Q: What does r2SCAN+rVV10 give for CF2 adsorbed on bare Rh(111) (coverage 1.01 per nm², intact)?
A: The closest bonding distance of adsorbate C to surface Rh is 2.01 Å and the largest change in d(C–F) from the free to the adsorbed molecule is 0.053 Å.